Calculated properties

## Ta₂NbIr₃Ga₃ (Amm2), Amm2 order with 0% unlike pairs
OFR2 results
density of states within about 0.4 eV of the Fermi level: 0.372 states/eV per atom

## Nb₅W₄Mo (P4/mmm)
SevenNet-l3i5 (machine-learned potential) results
volume: 17.1 Å³ per atom